DFT results

Calculations on a neutral Ge vacancy in ScNbGe (I4/mmm) (30-atom cell) with BEEF-vdW yield a density of states within about 0.4 eV of the Fermi level of 0.898 states/eV per atom. With DFT-PBEsol, we obtain for MnIr₄ (#87) (remark: not the ground state) a density of states within about 0.4 eV of the Fermi level of 0.999 states/eV per atom, a spin polarisation near the Fermi level of 10.52 %, a shear modulus (Hill average) of 209.5 GPa, a Young's modulus (Hill average) of 512.4 GPa, an elastic constant C11 of 556.2 GPa and an elastic constant C12 of 164.1 GPa. With rVV10, we obtain for TaWSe2Te2 (P3m1) a density of states within about 0.4 eV of the Fermi level of 0.446 states/eV per atom. With DFT-PBEsol, we obtain for neutral H at an interstitial site in Al₃N₂As (#186) (48-site supercell) a density of states within about 0.4 eV of the Fermi level of 0.107 states/eV per atom. With DFT-HSE06, we obtain for Sc₅SnBi₄ (#87) a density of states within about 0.4 eV of the Fermi level of 0.235 states/eV per atom. With DFT-PBEsol, we obtain for the neutral Hf vacancy (site 2 of 2) in ScHf₃Ir₁₂ (#123) (32-site supercell) a density of states within about 0.4 eV of the Fermi level of 0.851 states/eV per atom. Calculations on the neutral Pt vacancy in PtNiAgAl₃ (#156) (24-site supercell) with r²SCAN+SOC yield a density of states within about 0.4 eV of the Fermi level of 0.347 states/eV per atom. With DFT-r2SCAN, we obtain for Al-site Sn in Rh₆Al₂B (#225) (substitution level 1/8) a density of states within about 0.4 eV of the Fermi level of 0.688 states/eV per atom. With DFT-PBEsol, we obtain for TiMnPd₁₄ (#123) a density of states within about 0.4 eV of the Fermi level of 1.095 states/eV per atom, a spin polarisation near the Fermi level of 0.48 % and a largest spin moment on one atom of 3.848 μB. With DFT-r2SCAN, we obtain for LaSc₂Rh₉ (#12) a density of states within about 0.4 eV of the Fermi level of 0.942 states/eV per atom. Calculations on Sc6RuTeSe (P-6) with MS-B86bl yield a density of states within about 0.4 eV of the Fermi level of 0.941 states/eV per atom and an energy of mixing from Sc6RuSe2 and Sc6RuTe2 in the P-62m structure of 5.582 meV/atom. With DFT-PBEsol, we obtain for a neutral O interstitial in Mg7Au (Fm-3m) (64-atom cell) (remark: doubtful) a density of states within about 0.4 eV of the Fermi level of 0.456 states/eV per atom. With DFT-r2SCAN, we obtain for O-site N in In₆O (#166) (substitution level 1/4) a density of states within about 0.4 eV of the Fermi level of 0.346 states/eV per atom. Calculations on Zr₄RuRh (#123) with AM05 yield a density of states within about 0.4 eV of the Fermi level of 0.920 states/eV per atom. Calculations on Sn substituting for V in WV2O6 (P42/mnm) (1 in 8) with DFT-PBEsol (remark: doubtful: this method may have relaxed the cell to another structure than the given one) yield a density of states within about 0.4 eV of the Fermi level of 0.471 states/eV per atom, a spin polarisation near the Fermi level of 33.93 %, a net spin moment of the cell of 6.597 μB and a largest spin moment on one atom of 1.156 μB. With DFT-r2SCAN, we obtain for Au₆In₂Bi₃Sb (#6) a density of states within about 0.4 eV of the Fermi level of 0.349 states/eV per atom and an energy of mixing from Au3InBi2 and Au3InSb2 in the Cmcm structure of -1.336 meV/atom. With BEEF-vdW, we obtain for a neutral Zr-on-Ti antisite (site 2 of 2) in Ti₂Zr₂MoC₅ (#160) (40-site supercell) a density of states within about 0.4 eV of the Fermi level of 0.258 states/eV per atom. With DFT-PBEsol, we obtain for YCuAl (#189) a density of states within about 0.4 eV of the Fermi level of 0.550 states/eV per atom. With DFT (LDA), we obtain for Rh-site Au in SrRhZnIn (#160) (substitution level 1/8) a density of states within about 0.4 eV of the Fermi level of 0.558 states/eV per atom. With LAK, we obtain for La2IrRu2Ni (C2/m) a density of states within about 0.4 eV of the Fermi level of 0.750 states/eV per atom. Calculations on Mn-site Co (next to 2 Fe and 6 Mn) in Mn₃Fe₄ (#42) (Co doping level: 16.7%) with MVS (remark: doubtful: the cells may be in different spin or electronic states, so their differences needn't come from the stated change) yield a density of states within about 0.4 eV of the Fermi level of 0.853 states/eV per atom, a spin polarisation near the Fermi level of -30.84 %, a net spin moment of the cell of 39.05 μB and a largest spin moment on one atom of 3.301 μB. With DFT-r2SCAN, we obtain for Nb-site Sc (8-fold site) in Nb₃Ru₄In (#166) (substitution level 1/12) a density of states within about 0.4 eV of the Fermi level of 0.864 states/eV per atom. Calculations on Pt2Si (P-62m) with r²SCAN+SOC yield a density of states within about 0.4 eV of the Fermi level of 0.214 states/eV per atom. Calculations on CaNiN (P42/mmc) with DFT (LDA) yield a density of states within about 0.4 eV of the Fermi level of 0.478 states/eV per atom. Calculations on W₂V₂S₇Se (#1) with HSE06+D3(BJ) yield a density of states within about 0.4 eV of the Fermi level of 0.104 states/eV per atom, a spin polarisation near the Fermi level of -44.69 % and a largest spin moment on one atom of 1.030 μB. Calculations on Zn-site Cd in BaZn₃P₃ (#223) (substitution level 1/12) with DFT-HSE06 yield a density of states within about 0.4 eV of the Fermi level of 0.156 states/eV per atom. Calculations on lanthanum monosilicide (#11) with vdW-DF-C09 yield a density of states within about 0.4 eV of the Fermi level of 0.810 states/eV per atom. Calculations on a neutral Sn vacancy (site 3 of 3) in Sn5HgSe6 (C2/m) (36-atom cell) with DFT-r2SCAN yield a density of states within about 0.4 eV of the Fermi level of 0.297 states/eV per atom. Calculations on Ge-site Ga (5-fold site) in Ca₂Ir₄ZnGe₃ (#21) (substitution level 1/9) with DFT-HSE06 yield a density of states within about 0.4 eV of the Fermi level of 0.272 states/eV per atom. Calculations on Eu2Ca4Sn3Pb5 (C2) with DFT-PBEsol yield a density of states within about 0.4 eV of the Fermi level of 1.212 states/eV per atom, a spin polarisation near the Fermi level of 60.92 %, a largest spin moment on one atom of 6.874 μB and an energy of mixing from EuCa2Sn4 and EuCa2Pb4 in the Immm structure of 3.644 meV/atom. Calculations on the neutral Pd vacancy (4-fold site) in La₂Pd₄P₃ (#5) (36-site supercell) with DFT-r2SCAN yield a density of states within about 0.4 eV of the Fermi level of 0.265 states/eV per atom. With HISS, we obtain for Ca-site Ba in CaY₂ZrAs₄ (#10) (substitution level 1/4) a density of states within about 0.4 eV of the Fermi level of 0.087 states/eV per atom.